Computed values

We ran PBE0-D3(BJ)//ωB97X-D3(BJ) on gaseous PtCl⁺ (triplet, cation of: platinum monochloride) (remark: the singlet is spin-contaminated, so the true gap is probably about twice this) and found that its singlet–triplet electronic energy gap (ES − ET) is 0.13 eV. When gaseous RuH(CO)⁺ (triplet, cation of: carbonylhydridoruthenium) is calculated with B2GP-PLYP-D3(BJ)//ωB97X-D3(BJ) (remark: the singlet is spin-contaminated, so the true gap is probably about twice this), the singlet–triplet electronic energy gap (ES − ET) is 0.31 eV. When gaseous SeH⁺ (triplet, cation of: selenium monohydride) is calculated with ωB97M-V//ωB97X-D3(BJ) (remark: the singlet is spin-contaminated, so the true gap is probably about twice this), the singlet–triplet electronic energy gap (ES − ET) is 0.44 eV. When gaseous IrClBr3⁻ (triplet, anion of: tribromochloroiridium) is calculated with B2GP-PLYP-D3(BJ)//ωB97X-D3(BJ) (remark: the singlet is spin-contaminated, so the true gap is probably about twice this), the singlet–triplet electronic energy gap (ES − ET) is 0.27 eV. We ran B2GP-PLYP-D3(BJ)//ωB97X-D3(BJ) on gaseous Ru(PH3) (name: (phosphine)ruthenium) (remark: the singlet is spin-contaminated, so the true gap is probably about twice this; a species has a lower, rearranged form) and found that its singlet–triplet electronic energy gap (ES − ET) is 0.23 eV. We ran ωB97M-V//ωB97X-D3(BJ) on gaseous MoCl3(OtBu) (name: (tert-butoxo)trichloromolybdenum) (remark: the singlet is spin-contaminated, so the true gap is probably about twice this) and found that its singlet–triplet electronic energy gap (ES − ET) is 0.32 eV. When gaseous PO⁻ (triplet, anion of: phosphorus monoxide) is calculated with B2GP-PLYP-D3(BJ)//ωB97X-D3(BJ) (remark: the singlet is spin-contaminated, so the true gap is probably about twice this), the singlet–triplet electronic energy gap (ES − ET) is 0.25 eV. We ran B2GP-PLYP-D3(BJ)//ωB97X-D3(BJ) on gaseous W(NH2)3⁺ (triplet, cation of: triamidotungsten) (remark: a ground state's spin is unsure) and found that its singlet–triplet electronic energy gap (ES − ET) is 0.10 eV. When gaseous MoCpMe(CO) (name: carbonyl(cyclopentadienyl)(methyl)molybdenum) is calculated with ωB97M-V//ωB97X-D3(BJ) (remark: a ground state's spin is unsure), the singlet–triplet electronic energy gap (ES − ET) is 0.11 eV and the Eel(quintet) − Eel(triplet) is 0.30 eV. We ran r2SCAN-D4//ωB97X-D3(BJ) on gaseous IrCl3(NH2)⁻ (triplet, anion of: amidotrichloroiridium) (remark: a ground state's spin is unsure) and found that its singlet–triplet electronic energy gap (ES − ET) is 0.17 eV. We ran ωB97M-V//ωB97X-D3(BJ) on gaseous RhCl(NH2)⁺ (triplet, cation of: amidochlororhodium) (remark: the singlet is spin-contaminated, so the true gap is probably about twice this) and found that its singlet–triplet electronic energy gap (ES − ET) is 0.08 eV. When gaseous PdO(OH)⁻ (triplet, anion of: hydroxooxopalladium) is calculated with ωB97M-V//ωB97X-D3(BJ) (remark: the singlet is spin-contaminated, so the true gap is probably about twice this), the singlet–triplet electronic energy gap (ES − ET) is 0.35 eV. We ran ωB97M-V//ωB97X-D3(BJ) on gaseous NiCl2(py) (name: dichloro(pyridine)nickel) (remark: the singlet is spin-contaminated, so the true gap is probably about twice this) and found that its singlet–triplet electronic energy gap (ES − ET) is 0.53 eV. We ran ωB97M-V//ωB97X-D3(BJ) on gaseous NbO(OMe) (name: methoxooxoniobium) (remark: the singlet is spin-contaminated, so the true gap is probably about twice this) and found that its singlet–triplet electronic energy gap (ES − ET) is 0.18 eV. We ran ωB97M-V//ωB97X-D3(BJ) on gaseous TaOBr (name: bromooxotantalum) (remark: the singlet is spin-contaminated, so the true gap may differ much; a ground state's spin is unsure) and found that its singlet–triplet electronic energy gap (ES − ET) is -0.04 eV. We ran r2SCAN-D4//ωB97X-D3(BJ) on gaseous MoMeCl2⁺ (triplet, cation of: dichloro(methyl)molybdenum) (remark: the singlet is spin-contaminated, so the true gap is probably about twice this) and found that its singlet–triplet electronic energy gap (ES − ET) is 0.29 eV. When gaseous NMe2⁺ (triplet, cation of: dimethylaminyl radical) is calculated with ωB97M-V//ωB97X-D3(BJ) (remark: a ground state's spin is unsure; the ion is taken intact, though it has a lower isomer), the singlet–triplet electronic energy gap (ES − ET) is -0.02 eV. We ran r2SCAN-D4//ωB97X-D3(BJ) on gaseous TiCp(OMe) (name: (cyclopentadienyl)(methoxo)titanium) (remark: the singlet is spin-contaminated, so the true gap is probably about twice this) and found that its singlet–triplet electronic energy gap (ES − ET) is 0.34 eV. When gaseous BiF2⁻ (triplet, anion of: bismuth difluoride) is calculated with r2SCAN-D4//ωB97X-D3(BJ) (remark: a ground state's spin is unsure), the singlet–triplet electronic energy gap (ES − ET) is 0.14 eV. When gaseous ReOCl3 (name: trichlorooxorhenium) is calculated with B2GP-PLYP-D3(BJ)//ωB97X-D3(BJ) (remark: the singlet is spin-contaminated, so the true gap is probably about twice this), the singlet–triplet electronic energy gap (ES − ET) is 0.25 eV. We ran B2GP-PLYP-D3(BJ)//ωB97X-D3(BJ) on gaseous NbCl2⁺ (triplet, cation of: niobium dichloride) (remark: the singlet is spin-contaminated, so the true gap is probably about twice this) and found that its singlet–triplet electronic energy gap (ES − ET) is 0.32 eV. We ran r2SCAN-D4//ωB97X-D3(BJ) on gaseous WCl2Br⁺ (triplet, cation of: bromodichlorotungsten) (remark: the singlet is spin-contaminated, so the true gap may differ much; a ground state's spin is unsure) and found that its singlet–triplet electronic energy gap (ES − ET) is 0.06 eV. We ran ωB97M-V//ωB97X-D3(BJ) on gaseous NiH2 (name: nickel dihydride) (remark: a ground state's spin is unsure) and found that its singlet–triplet electronic energy gap (ES − ET) is 0.17 eV. When gaseous CuI2⁺ (triplet, cation of: copper diiodide) is calculated with ωB97M-V//ωB97X-D3(BJ) (remark: the singlet is spin-contaminated, so the true gap is probably about twice this; a ground state's spin is unsure), the singlet–triplet electronic energy gap (ES − ET) is 0.01 eV. When gaseous RhF(NH2)⁺ (triplet, cation of: amidofluororhodium) is calculated with r2SCAN-D4//ωB97X-D3(BJ) (remark: the singlet is spin-contaminated, so the true gap may differ much; a ground state's spin is unsure), the singlet–triplet electronic energy gap (ES − ET) is 0.12 eV. When gaseous NiO(OH)⁻ (triplet, anion of: hydroxooxonickel) is calculated with ωB97M-V//ωB97X-D3(BJ) (remark: the singlet is spin-contaminated, so the true gap is probably about twice this), the singlet–triplet electronic energy gap (ES − ET) is 0.53 eV. We ran ωB97M-V//ωB97X-D3(BJ) on gaseous OsMe2 (name: dimethylosmium) (remark: the singlet is spin-contaminated, so the true gap is probably about twice this) and found that its singlet–triplet electronic energy gap (ES − ET) is 0.39 eV. When gaseous NiI⁻ (triplet, anion of: nickel monoiodide) is calculated with r2SCAN-D4//ωB97X-D3(BJ) (remark: the singlet is spin-contaminated, so the true gap is probably about twice this; a ground state's spin is unsure), the singlet–triplet electronic energy gap (ES − ET) is 0.26 eV. When gaseous As(NMe2) (name: (dimethylamido)arsenic) is calculated with B2GP-PLYP-D3(BJ)//ωB97X-D3(BJ) (remark: the singlet is spin-contaminated, so the true gap may differ much; a ground state's spin is unsure), the singlet–triplet electronic energy gap (ES − ET) is 0.05 eV. When gaseous RuH(CO)⁻ (triplet, anion of: carbonylhydridoruthenium) is calculated with r2SCAN-D4//ωB97X-D3(BJ) (remark: the singlet is spin-contaminated, so the true gap may differ much; a ground state's spin is unsure), the singlet–triplet electronic energy gap (ES − ET) is -0.35 eV. When gaseous CCl⁻ (triplet, anion of: chloromethylidyne radical) is calculated with r2SCAN-D4//ωB97X-D3(BJ) (remark: the singlet is spin-contaminated, so the true gap is probably about twice this), the singlet–triplet electronic energy gap (ES − ET) is 0.33 eV. When gaseous PtCl2 (name: platinum dichloride) is calculated with r2SCAN-D4//ωB97X-D3(BJ) (remark: the singlet is spin-contaminated, so the true gap is probably about twice this), the singlet–triplet electronic energy gap (ES − ET) is 0.25 eV.